Computed values

- C6Cl6 (P21/c): rVV10 volume 17.9 Å³/atom
- Ta2MoOs (Fm-3m), +4.5% biaxial strain in the (111) plane: BEEF-vdW volume 17.4 Å³/atom
- Pt3TeS3Se2 (P3m1), -3% biaxial strain in the (0001) plane: r²SCAN+D3(BJ) volume 20.3 Å³/atom
- C₃Ge₄Si₆Sn (#8), uniaxial [100] strain of -1.5%: PET-OMat-S (machine-learned potential) volume 16.6 Å³/atom